DFT results

We ran r2SCAN meta-GGA on CuPdAsS2 [Cmc21] (remark: metallic, and in good metals electrons carry most of the heat) and found that its ratio of bulk modulus to shear modulus is 2.60, its longitudinal wave speed c_L is 5.18 km s⁻¹, its transverse wave speed c_T is 2.61 km s⁻¹, its average sound velocity is 2.93 km s⁻¹, its θ_Debye is 335 K and its minimum lattice thermal conductivity is 0.86 W/m-K.
We ran r2SCAN meta-GGA on CaLaNi2Al4 [Amm2] (remark: metallic, and in good metals electrons carry most of the heat) and found that its ratio of bulk modulus to shear modulus is 1.74, its longitudinal wave speed c_L is 5.44 km s⁻¹, its transverse wave speed c_T is 3.10 km s⁻¹, its average sound velocity is 3.45 km s⁻¹, its θ_Debye is 383 K and its minimum lattice thermal conductivity is 0.90 W/m-K.